Formula; Space group; System; Theory; Remark; Result
tetragonal Sc₂AsSe; P4/mmm; neutral missing arsenic atom (v_As), 32 atoms/cell; DFT (r2SCAN); -; density of states within about 0.4 eV of the Fermi level 0.451 states/eV per atom
orthorhombic IrNb; Pmma; titanium replacing niobium (Ti_Nb) (site 2 of 2), 1 of 12 replaced; OFR2; doubtful: it includes the strain energy of another functional's geometry; substitution energy -0.39 eV
rhombohedral CrAuTe₂; R3̄m; (112̄0)-oriented surface, film 7.9 angstroms in thickness; AM05; doubtful: it includes the strain energy of another functional's geometry; surface energy 0.42 J/m2
monoclinic AlAuMgCa; C2/m; (110)-oriented surface, film 8.1 angstroms in thickness; DFT-PBEsol; -; surface energy 1.17 J/m2
orthorhombic GeS₂ (germanium disulphide); Fdd2; (010)-oriented surface, film 9.4 angstroms in thickness; optPBE-vdW; -; ionization potential 6.41 eV
monoclinic Sr₂SiS₄; P2₁/m; selenium replacing sulfur (Se_S) (site 2 of 3), 1 of 16 replaced; DFT-PBEsol; -; substitution energy 0.37 eV
SnGe3Se8; C2; -; DFT-PBEsol; -; elastic Debye temperature 155.8 K
monoclinic Cu₇Ni₃; C2/m; (100)-oriented surface, film 12.4 angstroms in thickness; DFT (LDA); -; work function 4.47 eV
triclinic Os₂RuP₁₂; P1̄; -; DFT (LDA); -; electron effective mass 0.49 m_e
rhombohedral LiNbO₂ (lithium niobite); R3m; (112̄0)-oriented surface, film 8.7 angstroms in thickness; hybrid DFT (HSE06); -; surface energy 2.36 J/m2
TaHf₂SSe₅; -; neutral missing hafnium atom (v_Hf) (next to 2 S and 4 Se) in a sheet, 27 atoms/cell; optB88-vdW; doubtful; density of states within about 0.4 eV of the Fermi level 0.273 states/eV per atom
triclinic VLi₃OF₅; P1; neutral missing lithium atom (Va_Li) (site 1 of 3), 30 atoms/cell; DFT-PBEsol; -; "calculated widest gap near the Fermi level 3.147 eV; calculated gap between filled and empty levels 0.000 eV"